Computed values

| crystal | symmetry | system | functional | result |
|---|---|---|---|---|
| C5H9N9O2S | P-1 | - | r2SCAN+rVV10 | single-crystal elastic constant C44 11.9 GPa; single-crystal elastic constant C55 10.5 GPa; single-crystal elastic constant C66 14.5 GPa; single-crystal elastic constant C14 -3.8 GPa; single-crystal elastic constant C15 1.9 GPa; single-crystal elastic constant C16 -7.1 GPa |
| Mo3CsTe3 | P63/m | - | r2SCAN+rVV10 | total DOS at the Fermi energy calculated with SOC 0.12 per eV per atom |
| CaAgAuAl2 | Imm2 | - | DFT-r2SCAN | ε″ (interband, 3 eV) 7.9; ε″ (interband, 5 eV) 4.8 |
| AlAc4Te3 | Pm-3m | - | r2SCAN+rVV10 | electric field gradient Vzz at Al 0.00 ×10²¹ V/m²; electric field gradient Vzz at Te 5.80 ×10²¹ V/m²; tellurium electric field gradient (EFG) asymmetry parameter 0.00 |
| Ga3Ru4Mo | I4/mmm | - | DFT-r2SCAN | volume-normalized absorption cross section of a small nanosphere in water (400–700 nm) 7.3 μm²/μm³; volume-normalized absorption cross section of a small nanosphere in water (700–1350 nm) 2.8 μm²/μm³ |
| PuAc3Na4S8 | R-3m | - | DFT-HSE06 | computed band gap 2.75 eV |
| ZnRu4Sc5 | P4/mmm | - | DFT-r2SCAN | reflectance dip wavelength 660 nm; dip reflectance 39 % |
| HgGeSe | P3m1 | - | r2SCAN+rVV10 | incompressibility 23 GPa |
| InAsS3 | Pnma | - | r2SCAN+rVV10 | K/μ 1.85; longitudinal sound velocity 3.41 km/s; speed of sound (transverse waves) 1.91 km/s; average speed of sound 2.13 km/s; Debye temperature 223 K; minimum phonon thermal conductivity 0.50 W/(m K) |
| Tl2BiF5 | Immm | - | DFT-r2SCAN | a-axis hole effective mass 0.57 m₀; hole effective mass along [001] 1.7 m₀; b-axis hole effective mass 4.9 m₀ |
| AcAg2InF8 | P2/m | - | DFT-r2SCAN | computed Eg (direct) 2.20 eV; computed band-gap energy (incl. SOC) 2.12 eV |
| PdAg2LiCl6 | P1 | - | DFT-r2SCAN | shortest Li–Cl distance 2.33 angstrom; shortest Pd–Cl distance 2.34 angstrom; shortest Ag–Cl distance 2.51 angstrom |
| SnPdMg2 | P63/mmc | - | DFT-r2SCAN | optical dielectric constant (real part, 633 nm) -2.0; imaginary dielectric function ε2(633 nm) 27 |
| YMnFeO5 | Pbam | - | r2SCAN+U | shear modulus 87.3 GPa; E-modulus 226 GPa; Poisson's ratio 0.29; crystallographic density Dx 5.25 g cm⁻³; incompressibility K 178 GPa; universal anisotropy 0.30 |
| Ca2MnVO6 | P21/m | - | DFT-HSE06 | computed band gap 1.94 eV |
| C14H23NO2 | P-1 | - | r2SCAN+rVV10 shifted to the HSE06 gap | absorption threshold for vertical transitions at α = 1 μm⁻¹ 6.21 eV; computed absorption onset relative to the band gap 0.21 eV; absorption threshold for vertical transitions at α = 10 μm⁻¹ 6.33 eV; direct absorption coefficient at 589 nm 0.00 per μm; ideal PCE at 0.5 μm absorber thickness (direct transitions only) 0.0 % |
| InYS3 | P21/m | - | r2SCAN+rVV10 | hole effective mass mh* at 4° to the [10−1] axis 0.89 m₀; effective hole mass along a direction tilted 24° from the normal to the b–c plane 2.1 m₀; b-axis hole effective mass 2.7 m₀ |
| Cu3Pt4Rh | I4/mmm | - | DFT-r2SCAN | shortest Pt–Cu distance 2.66 angstrom; shortest Rh–Pt distance 2.69 angstrom |
| FeCsBP3O11 | Pnma | - | r2SCAN+U | incompressibility 90 GPa |
| ZrPtCuAl | F-43m | - | DFT-r2SCAN | incompressibility 167 GPa |
| K3CaMn2Cl9 | P-3m1 | - | r2SCAN+U+rVV10 | volume 26.5 A^3/atom |
| LiLa2Ir4Ge3 | P-4m2 | 193Ir Mössbauer spectrum | DFT-r2SCAN | ⟨δ⟩ relative to Ir metal 0.36 mm/s |
| RhCaSb2 | R3m | - | r2SCAN+rVV10 | DOS at the Fermi level 0.39 per eV per atom |
| Al5Cu2Sr | Immm | - | DFT-r2SCAN | mean Sr Bader volume 18.7 Å^3; mean Cu Bader volume 27.4 Å^3; mean Al Bader volume 13.8 Å^3 |